## Si(100)-(2×1) surface with every surface dimer terminated by one H per atom, etch step Cl2(g) → Cl (on a further Si) + Cl (on the site's own Si and its neighbour Si), with the surface's Si-Si parted (the first reaction of Cl2 near the Si-H end group's bond of (*Si)2(*SiH)SiH), A = 1.18 nm² per surface cell
r2SCAN+rVV10 results
remark: this method missed its lab check on barriers; another bond may react more easily
E(TS) − E(adsorbed state): 0.35 eV
energy of the TS referenced to the separated reactants: 0.09 eV
Eb,rev: 1.71 eV
overall activation energy, taken as the largest climb from any state to a later one: 0.35 eV

## amorphous SiO2 with 4.1 OH groups per square nanometer, reaction O-H* + SiMe3(NEt2) → O-SiMe3* + HNEt2 (first ligand exchange), lateral cell area of 1.45 nm²
ωB97M-V//r2SCAN+rVV10 with a CCSD(T) cluster correction results
remark: r2SCAN+rVV10 missed its lab check on barriers; a higher saddle may lie on the way; one patch of a glass that a learned potential made; the reference surface relaxed to a lower form; the saddle covers only a later part of the step
barrier height with respect to the start of the path: 0.54 eV
apparent barrier referenced to separated reactants: -0.67 eV
energy barrier of the reverse surface reaction, from adsorbed products: 0.94 eV
overall activation energy, largest rise from any state to a later one, with desorption included: 0.61 eV